Calculated properties

the aqueous cleavage of the Ge-Si bond of Ge(SiH3)(OH)2-SiH3 (a cluster model of SiGe) by HF2⁻ with NH4⁺, 3 further explicit waters, etchant at 1 mol/L, its parts already together, associative path
functional: ωB97M-V/SMD//B3LYP-D4
remark: this method missed its lab check; ωB97M-V's barriers for Ge and SiGe are far above those from measured etch rates
Gibbs energy barrier at 25 °C (largest rise from the reactants or any minimum reached first): 135.1 kJ/mol
log10 of the Eyring rate per bond in s⁻¹ (25 °C, 1 mol/L of preassociated etchant): -10.9

near-interface N dangling bond back-bonded to three Ga for SiO2 on polar GaN faces, 0.9 Å into the GaN from interface 2, the N face, (000-1), of GaN against SiO2, total charge +1, reaction: N-H + H on an anion → bare N + H2
functional: r2SCAN
remark: one path at one site in one model; more than one step, with one saddle converged; a lower spin state wasn't relaxed; not checked against measurements
energy of the transition state relative to the neutral dangling bond alone, H2 in the gas and a hole at the valence edge of GaN: 0.75 eV

low-density a-InGaZnO4 (ρ = 5.24 g/cm³), O atom (of a hydroxyl; neighbours Zn at 2.03 Å (which has 5 O), In at 2.14 Å (3 O); H at 0.977 Å; 0.98 Å from the defect) at interstitial H (charge -1; as a hydroxyl; nearest metals Zn at 2.5 Å, Ga at 2.5 Å, In at 2.6 Å, In at 2.7 Å and Zn at 3.0 Å)
functional: LAK ΔSCF on r²SCAN geometries
remark: a learned potential made the glass; metals trap two of the electrons, and in HSE06 such forms are almost never as stable as charge +1; includes a lasting rearrangement of the glass; without the cell's charged background, about 0.2 eV higher per unit of positive charge
core-level O 1s binding-energy shift (relative to its element's mean in the defect-free film): 0.91 eV

gaseous Hf(N(CH3)2)4, 10 Pa in 100 Pa of N2
functional: unimolecular rate theory on ωB97M-V//PBE0-D3(BJ)
remark: this method missed its lab check on main-group rates
log10 of the total one-step unimolecular decomposition rate in s⁻¹ (100 °C): -11.5
log10 of the total one-step unimolecular decomposition rate in s⁻¹ (200 °C): -6.4
log10 of the total one-step unimolecular decomposition rate in s⁻¹ (300 °C): -2.9
log10 of the total one-step unimolecular decomposition rate in s⁻¹ (400 °C): -0.2
temperature at which the total one-step unimolecular decomposition rate reaches 0.01 s⁻¹: 330 °C

NMe3 adsorbed on bare α-MoO3(010), coverage 0.77 per nm², intact
functional: r²SCAN+rVV10
remark: the gap nearly closes, so it's sensitive to the cell and method
net Bader charge on the adsorbate: 0.49 e
vacuum level shift on adsorption: -1.46 eV
magnitude of the adsorbate's Hirshfeld spin moment: 0.52 μB

Hf0.5Zr0.5O2 (polar orthorhombic Pca2₁) doped with Ba on 3.12% of the cation sublattice and charge-balanced by vacancies on 1.56% of O sites, (111) film at -3% biaxial strain, one quasi-random Zr16Hf15BaO63 cell
functional: r2SCAN
remark: not checked against measurements
mean static permittivity (at fixed strain): 23.0
static permittivity normal to the film (at fixed strain): 25.0
mean optical permittivity: 4.88
static permittivity along the long axis a (at fixed strain): 19.6
static permittivity along b (at fixed strain): 23.0
static permittivity along the polar axis c (at fixed strain): 26.3

gaseous GeMe3(NH2), name: aminotrimethylgermane
functional: CCSD(T)//ωB97X-D3(BJ)
remark: not checked against measurements
vertical ionization energy: 9.16 eV
adiabatic ionization energy: 8.51 eV

C2H6 adsorbed on fluorinated wurtzite ZnO(10-10), with 11.9 F per nm², coverage 0.75 per nm², intact
functional: HSE06-D3//r²SCAN+rVV10
remark: not checked against measurements; the surface is metastable, as it has a lower form
adsorption energy (negative if bound): -0.27 eV